Compound, System, Theory, Total spin population on the Hf atoms [electrons], Total spin population on the O atoms [electrons], Total spin population on the Re atoms [electrons]
monoclinic HfO2, "substitutional Re impurity at the Hf site, +2 charge state, S = 1/2, symmetry close to C1", PBEsol on HSE06 geometries, 0.03, 0.29, 0.68